Calculated properties

We ran Boltzmann equation in r²SCAN on Be2ZnTe3 (space group I-4m2, #119) (temperature: 300, grain: 20) and found that its mean lattice thermal conductivity at 300 K by the Boltzmann equation in r2SCAN is 20.48 W/(m K), its lattice thermal conductivity in its worst direction at 300 K by the Boltzmann equation in r2SCAN is 14.52 W/(m K), its ratio of the best direction's lattice thermal conductivity to the worst's at 300 K by the Boltzmann equation in r2SCAN is 1.62, its mean width of the phonons, as a share of their frequency, at 300 K by the Boltzmann equation in r2SCAN is 0.54 %, its share of the lattice thermal conductivity that is tunnelling between modes at 300 K by the Boltzmann equation in r2SCAN is 0.35 % and its mean lattice thermal conductivity in r2SCAN at 300 K in grains of 20 nm is 3.9 W/(m K).

When LaCa2N2 (space group R-3m, #166) is calculated with r2SCAN, the resistivity at 300 K of a square wire 8 nm wide in r2SCAN, with any correction for spin-orbit coupling is 36.0 μΩ cm, the Drude lifetime of the electrons at 300 K in r2SCAN, with any correction for spin-orbit coupling is 58.2 fs, the phonon-limited resistivity at 77 K by Ziman's formula in r2SCAN, with any correction for spin-orbit coupling is 1.49 μΩ cm, the plasma energy in r2SCAN, with any correction for spin-orbit coupling is 2.29 eV, the rise of the phonon-limited resistivity with temperature at 300 K in r2SCAN, with any correction for spin-orbit coupling is 0.401 % per K and the ratio of the highest to the lowest resistivity by direction is 56.80.